Compound	System	Theory	Remark	Transition level above valence band of monoclinic HfO2 (+1/0) [eV]	Transition level above valence band of monoclinic HfO2 (0/-1) [eV]
interstitial H near the interface of monoclinic HfO2(001) on amorphous SiO2	0.5 Å into the amorphous SiO2 from interface 2, bonded to 1 O at charge +1, bonded to 2 Hf at charge -1	TASK	one site in one model; a metastable level in HSE06; the H stays a proton, with its electrons on the stack's own atoms; the same calculation in HSE06 missed its lab check	4.78	2.71